DFT results

HgCd₂O₃ (mercury cadmium oxide) in #166, interstitial F by r2SCAN (remark: may include the filling of a band) => Eb of one added F atom 1.08 eV
MoPt₃Si₄ (molybdenum platinum silicide) in #62, interstitial F by PBEsol => Eb of one added F atom -0.40 eV, change in cell volume induced by one extra fluorine atom 13.4 Å³, ΔM_tot of the cell on adding one F atom 0.00 μ_B
ScNiP (scandium nickel phosphide) in #62, interstitial F by r2SCAN => Eb of one added F atom 1.43 eV, change in cell volume induced by one extra fluorine atom 14.0 Å³, ΔM_tot of the cell on adding one F atom 0.00 μ_B
Ti₄GaN₂ (titanium gallium nitride) in #63, interstitial F by r2SCAN => Eb of one added F atom 2.04 eV, change in cell volume induced by one extra fluorine atom 8.5 Å³, ΔM_tot of the cell on adding one F atom 0.00 μ_B
Ti2SiC in P63/mmc, interstitial F by r2SCAN => Eb of one added F atom 2.29 eV, change in cell volume induced by one extra fluorine atom 9.9 Å³, ΔM_tot of the cell on adding one F atom 0.00 μ_B